Calculated properties

* Fe at the Ru(0001)/β-Si3N4(0001) coincidence interface, areal solute density 1/1.58 nm⁻², commensurate 25:3 surface cells, θ = 30°, ε(Si3N4) = 2.6%, 2.6%: DFT (r2SCAN) (remark: not checked against measurements; an idealized interface, with no sites tried inside the Si3N4; the fracture surfaces are metastable) fracture-surface segregation energy of a solute in Ru, from a bulk substitutional site to the Ru fracture surface, negative if bound -0.56 eV
* nickel at the coincidence-lattice interface of ruthenium (0001) with the nitrogen-terminated (111) face of TiN, areal solute density 1/1.01 nm⁻², commensurate 16:13 surface cells, θ = 13.9°, ε(TiN) = 0.3%, 0.3%: DFT (r2SCAN) (remark: not checked against measurements; an idealized interface, with no sites tried inside the TiN) fracture-surface segregation energy of a solute in Ru, from a bulk substitutional site to the Ru fracture surface, negative if bound -0.41 eV